Computed values

With rev-vdW-DF2, we obtain for AsH3 adsorbed on clean cubic TaN(100) (distorted) (undissociated, 0.65 molecules/nm²) (remark: the thin slab distorts; the surface is metastable, as it has a lower form; at best metastable, as a reacted form is lower in r2SCAN+rVV10) a shortest bond from adsorbate As to surface Ta of 2.72 Å. Calculations on monoclinic (P21/c) HfO2 with uncompensated vacancies on 3.12% of the O sites (clamped to the polar phase's (111) plane at -2% biaxial strain, in its own lowest orientation, Hf32O62 cell) with r²SCAN+rVV10 (remark: not checked against measurements; the monoclinic phase is strongly distorted) yield a shortest edge of the pseudocubic cell of 5.017 Å, a middle edge of the pseudocubic cell of 5.137 Å and a longest edge of the pseudocubic cell of 5.320 Å. Calculations on one impact of a neutral 15 eV Ar atom on rearranged form of amorphous Si3N4 with NH2 and NH (incident along the normal, aimed at a point 0.1 Å from the middle of the widest gap between the top atoms, on a line that passes 1.87 Å from H 2.1 Å below the top and 0.54 Å from N 3.1 Å below the top, slab at 0 K) with r²SCAN molecular dynamics (remark: not checked against measurements; one trajectory, not a mean; a learned potential made the glass) yield a number of the slab's bonds left broken of 0.00. Calculations on Mo(NH)(CO)2 adsorbed on the Mo/N-terminated (001) surface of β-Mo2N with rev-vdW-DF2 yield a net Bader charge on the adsorbate of -1.36 e, a work function change on adsorption (one adsorbate per 1.08 nm²) of 0.22 eV and a highest harmonic wavenumber of the adsorbate of 3346 cm-1.